Computed values

Formula	System	Functional	Remark	Fermi contact term of the ⁶⁹Ga nucleus [MHz]	Principal value of A(⁶⁹Ga) with the smallest magnitude [MHz]	⁶⁹Ga HFC tensor principal value of intermediate magnitude [MHz]	⁶⁹Ga HFC tensor principal value of greatest magnitude [MHz]
am-Ga2O3	Ga atom (neighbours O at 1.92, 1.92, 1.97 and 1.99 Å; nearest metal Ga at 2.95 Å; 1.7 Å from the defect) with the most spin in its sphere at an O vacancy (charge +1; the missing O was bonded to 3 Ga; nearest metals Ga at 1.7 Å, Ga at 1.9 Å, Ga at 2.0 Å, Ga at 3.1 Å and Ga at 3.4 Å)	HSE06 on r2SCAN geometries	not checked against measurements; a learned potential made the glass; this method's Ga and In couplings were 30 to 70% too small in two measured radicals; the isotropic part lacks core polarization; this form is never the stable one in HSE06	2041	1990	1991	2142
a-Ga-Zn-O (cation ratio Ga:Zn = 5:1)	Ga atom (neighbours O at 1.88, 1.92, 2.00, 2.01 and 2.03 Å; nearest metal Ga at 2.85 Å; 4.36 Å from the defect) at an O vacancy holding two H (charge +1; as H2; the missing O was bonded to 3 Ga; nearest metals Ga at 1.7 Å, Ga at 2.6 Å, Ga at 2.8 Å, Ga at 2.9 Å and Ga at 3.4 Å)	LAK on r2SCAN geometries	not checked against measurements; a learned potential made the glass; the isotropic part lacks core polarization; this form is never the stable one in HSE06	73.1	70.3	70.4	78.5
a-Ga-Zn-O (cation ratio Ga:Zn = 1:1)	Ga atom (neighbours O at 1.82, 1.82 and 1.87 Å; nearest metal Zn at 2.71 Å; 1.87 Å from the defect) at an O vacancy (charge +1; the missing O was bonded to 2 Ga and 1 Zn; nearest metals Ga at 1.9 Å, Zn at 2.2 Å, Ga at 2.9 Å, Ga at 3.0 Å and Ga at 3.6 Å)	LAK on r2SCAN geometries	not checked against measurements; a learned potential made the glass; the isotropic part lacks core polarization; this form is never the stable one in HSE06	721	665	666	832
amorphous InGaZnO4	Ga atom (neighbours O at 1.82, 1.86 and 1.90 Å; H at 1.60 Å; nearest metal In at 3.17 Å; 1.6 Å from the defect) at an O vacancy holding one H (charge 0; as H on metal; the missing O was bonded to 1 In, 1 Ga and 1 Zn; nearest metals Ga at 1.8 Å, In at 2.0 Å, Zn at 2.5 Å, Zn at 2.8 Å and Ga at 3.6 Å)	LAK on r2SCAN geometries	not checked against measurements; a learned potential made the glass; it may ionize in a larger cell; the isotropic part lacks core polarization; this form is never the stable one in HSE06	-112	-97.0	-117	-122
In-Ga-Zn oxide (amorphous, 1:3:2 metal atomic ratio)	Ga atom (neighbours O at 1.84, 1.85 and 1.87 Å; nearest metal Ga at 2.59 Å; 1.94 Å from the defect) with the most spin in its sphere at an O vacancy holding one H (charge 0; as H on metal; the missing O was bonded to 2 Ga and 1 Zn; nearest metals Ga at 1.6 Å, Ga at 1.9 Å, Zn at 2.2 Å, Ga at 3.2 Å and Ga at 3.3 Å)	LAK on r2SCAN geometries	not checked against measurements; a learned potential made the glass; the isotropic part lacks core polarization; this form is never the stable one in HSE06	2286	2205	2207	2446
In-Ga-Zn oxide (amorphous, 1:3:6 metal atomic ratio)	Ga atom (neighbours O at 1.87, 1.88 and 1.97 Å; nearest metal Ga at 2.63 Å; 1.12 Å from the defect) with the most spin in its sphere at an O vacancy (charge +1; the missing O was bonded to 2 Ga and 1 Zn; nearest metals Ga at 1.1 Å, Ga at 2.1 Å, Zn at 2.4 Å, Zn at 3.1 Å and Zn at 3.6 Å)	HSE06 on r2SCAN geometries	not checked against measurements; a learned potential made the glass; this method's Ga and In couplings were 30 to 70% too small in two measured radicals; the isotropic part lacks core polarization; this form is never the stable one in HSE06	986	919	925	1114
amorphous In-Ga oxide (In:Ga = 1:5)	Ga atom (neighbours O at 1.83, 1.85, 1.88 and 1.90 Å; nearest metal Ga at 3.05 Å; 4.72 Å from the defect) at an O vacancy (charge +1; the missing O was bonded to 3 Ga; nearest metals Ga at 1.7 Å, Ga at 1.9 Å, Ga at 2.3 Å, In at 3.5 Å and Ga at 3.7 Å)	LAK on r2SCAN geometries	not checked against measurements; a learned potential made the glass; the isotropic part lacks core polarization; this form is never the stable one in HSE06	37.4	34.7	34.9	42.5
In-Ga-Zn oxide (amorphous, 1:2:1 metal atomic ratio)	Ga atom (neighbours O at 1.93, 1.94, 1.99 and 2.09 Å; nearest metal Zn at 2.90 Å; 1.97 Å from the defect) with the most spin in its sphere at an O vacancy (charge +1; the missing O was bonded to 1 In, 1 Ga and 1 Zn; nearest metals Ga at 2.0 Å, Zn at 2.0 Å, In at 2.9 Å, Ga at 3.1 Å and Ga at 3.2 Å)	LAK on r2SCAN geometries	not checked against measurements; a learned potential made the glass; the isotropic part lacks core polarization; this form is never the stable one in HSE06	1809	1740	1741	1945